We ran PBE on As_Ge (site 1 of 2) in 4H-germanium (1 in 32) (remark: doubtful) and found that its substitution energy is 0.26 eV.
When vanadium replacing tungsten in trigonal WMoS3Se (P3m1) (1 in 4) is calculated with MACE-MPA-0+D3(BJ) (machine-learned potential), the substitution energy is 0.07 eV.
When Zn_Ga in CuAu-ordered In0.5Ga0.5Sb (P-4m2) (1 in 8) is calculated with SevenNet-0 (machine-learned potential), the substitution energy is 0.00 eV.
When S_Se (site 2 of 4) in hexagonal NbW3Se8 (P-6m2) (1 in 24) is calculated with r²SCAN (remark: doubtful: it includes the strain energy of another functional's geometry), the substitution energy is -0.42 eV.
When Ga_Al (site 1 of 2) in triclinic Li9Al4 (P-1) (1 in 8) is calculated with PBE+D3 (remark: doubtful: it includes the strain energy of another functional's geometry), the substitution energy is -0.50 eV.
When Ag_Pd in NiAs-type palladium monotelluride (1 in 16) is calculated with r²SCAN, the substitution energy is 0.69 eV.
When Cu_Zn (site 1 of 5) in trigonal MgZn5S3Se3 (P3m1) (1 in 15) is calculated with MACE-MPA-0 (machine-learned potential), the substitution energy is 1.23 eV.
When Sb substituting for As in RbKAs2F12 (P-1) (1 in 4) is calculated with PBEsol (remark: doubtful), the substitution energy is -0.72 eV.